First-principles data

At the ωB97M-V/SMD//B3LYP-D4 with no outer waters level, the aqueous species Mn(C₂H₅O₇P₂)(H₂O)₄⁻ (octahedral, sextet, ligand bound by 2 phosphoryl O, protonated at alcohol O and phosphoryl O; ligand, in any protonation state: 1-hydroxyethane-1,1-diphosphonate) shows an intrinsic atomic orbital charge on Mn of 1.44 e, an intrinsic atomic orbital charge on the 1-hydroxyethane-1,1-diphosphonate ligand of -2.55 e, a mean intrinsic atomic orbital charge per water ligand of 0.03 e, an intrinsic atomic orbital charge on the most positive H of 0.431 e and a spin population on Mn of 4.79.